Simulation summary

Crystal & Space group & System & Theory & Result \\
\hline
ordered W0.8Mo0.2 & Fmmm & uniaxial strain ∥ [010]: +1.6% & PET-OMAD-S (machine-learned potential) & lowest optical phonon at the zone centre (negative if imaginary) 72.94 cm⁻¹ \\
AlRuGa & Pmmm & - & r²SCAN & lowest optical phonon at the zone centre (negative if imaginary) 152.8 cm⁻¹; electron-phonon coupling constant λ 0.355; electrons' mean free path at 300 K 13.05 nm \\
ZrMoN & P4/nmm & - & PET-OMat-S (machine-learned potential) & lowest optical phonon at the zone centre (negative if imaginary) 127.5 cm⁻¹ \\
InAlO3 & P21/m & - & GGA-PBEsol & lowest optical phonon at the zone centre (negative if imaginary) 82.47 cm⁻¹; mean electronic relative permittivity 3.554; long-wavelength refractive index (mean over directions) 1.885 \\